First-principles data

## Zn2Y3InGe2N8 (C2)
DFT-r2SCAN results
D_calc: 5.550 g/cm³
mean nearest-neighbour (NN) spacing: 1.996 Å
a: 6.961 Å
unit cell dimension b: 9.531 Å
c-axis lattice parameter: 6.941 Å
conventional unit cell angle β: 90.11 deg